According to GGA-PBEsol, Ca$_3$AsSb (Pm$\bar{3}$m) has a volume per atom of 31.9 A^3/atom.

At the DFT-LDA level, a Ru$_3$Pt(100) slab (Imm2) (4.1 Å thick film) shows a work function Φ of 4.76 eV.